When the Mo(C6H6)2/Mo(111) adsorption system is calculated with detailed balance with unit sticking on r2SCAN+rVV10//rev-vdW-DF2 (remark: the same calculation in rev-vdW-DF2 missed its lab check on binding energies), the log10(k_des/s⁻¹) at 200 °C is -2.1 and the log10(k_des/s⁻¹) at 300 °C is 1.1.
When Al(N(CH3)2)2(hfac) adsorbed on Al/Cu-terminated η2-CuAl(001) (axes b < c < a) (hfac: hexafluoroacetylacetonate) is calculated with detailed balance with unit sticking on RPBE//rev-vdW-DF2 (remark: the same calculation in rev-vdW-DF2 missed its lab check on binding energies), the log10(k_des/s⁻¹) at 200 °C is 9.7, the log10(k_des/s⁻¹) at 300 °C is 11.7 and the log10(k_des/s⁻¹) at 400 °C is 13.1.